Calculated properties

Within r2SCAN + T-matrix and Boltzmann transport, Si in an interstitial position in wurtzite GaN (defects of charge +2, no scattering by free electrons or holes, mean over crystal directions) (remark: this method missed its lab check on dopants that give free carriers; the defect's scattering is probably a little low; its structure depends on the supercell's size) is found to have a threshold defect concentration (lowering the lattice thermal conductivity at 300 K by 10%) of 4.2e+18 cm⁻³ and a threshold defect concentration (lowering the lattice thermal conductivity at 300 K by 50%) of 6.3e+19 cm⁻³. A substitutional Si impurity at the O site in ZnInGaO₄ (R3m) (Si_O in an ordered model, O site with 1 Zn / 3 In nearest neighbours, defect charge +4, Si displaced from the lattice site, interstitial-plus-vacancy-like, phonon–free-carrier scattering omitted, averaged over crystal directions) was studied in PBEsol (partly with r2SCAN force constants) + T-matrix and Boltzmann transport (remark: the same calculation in r2SCAN missed its lab check on dopants that give free carriers; the defect's scattering is probably a little low; the real, disordered material conducts heat much less well; rough, as an atom is too loosely held to be harmonic), where its threshold defect concentration (lowering the lattice thermal conductivity at 300 K by 10%) equals 4.8e+18 cm⁻³ and its threshold defect concentration (lowering the lattice thermal conductivity at 300 K by 50%) equals 8.4e+19 cm⁻³.